Calculated properties

Crystal	Space group	Case	Theory	Remark	Result
magnesium scandium selenide spinel	-	-	r²SCAN	without LO-TO splitting	highest phonon wavenumber at q = 0 (without LO–TO splitting) 298 cm-1
hydrogen iodide	C2/c	-	r2SCAN+rVV10	-	specific heat at constant volume at 298 K 0.299 J/g·K
Co3NiSi8	Pm-3m	at 300 K	r²SCAN	metallic, and in good metals electrons carry most of the heat; the lattice part leaves out scattering by electrons, so may be too high	κ_e (Wiedemann–Franz, 300 K) 86 W/mK; phonon thermal conductivity (κ_ph) 30 W/mK; κ_L (isotopically pure) 31 W/mK; polycrystalline lattice thermal conductivity (100 nm grain size) 19 W/mK; lattice thermal diffusivity 11 mm²/s; constant-volume volumetric heat capacity ρc_v 2.76 MJ/(m³ K); specific-heat-weighted anharmonic phonon linewidth in percent of frequency 0.51
CsCuS	Cmcm	-	r2SCAN+rVV10	-	mean phonon frequency ⟨ω⟩ for Cs atoms 54 cm-1; mean phonon frequency ⟨ω⟩ for Cu atoms 148 cm-1; mean phonon frequency ⟨ω⟩ for S atoms 219 cm-1
strontium orthostannate	P4_2/ncm	-	r²SCAN	without LO-TO splitting	highest phonon wavenumber at q = 0 (without LO–TO splitting) 761 cm-1
KNa2BO3	Pmmn	-	r²SCAN	-	total (electronic + ionic) dielectric constant 6
KLiHfCl6	P-31c	-	r2SCAN+rVV10	-	maximum phonon frequency 353 cm-1; highest zone-center longitudinal optical phonon frequency 353 cm-1; arithmetic mean of the phonon frequencies 162 cm-1; Debye characteristic temperature from the first moment of the phonon spectrum 312 K; widest gap in the phonon density of states 12 cm-1; zero-point vibrational energy 30.2 meV atom⁻¹
KCr3(SO4)2(OH)6	R-3m	-	r2SCAN+U	-	E_above_hull 0.0 meV atom⁻¹; mass density 3.12 g cm⁻³